Calculated properties

At the rev-vdW-DF2 level, the surface reaction WO2Cl2* + Al* ⟶ WO2Cl* + AlCl* on the W(110) slab (remark: the barrier may be too low, as DFT didn't follow the whole path) shows a W–Cl distance in the transition state, breaking bond of 4.16 angstrom, a length of the forming Cl-Al bond in the transition state of 2.50 angstrom, a TS imaginary mode frequency with a frozen slab (absolute value) of 73 cm⁻¹, a transition-state net Bader charge of the adsorbate of -1.17 e and a ZPE(TS) − ZPE(reactant state) of -0.01 eV.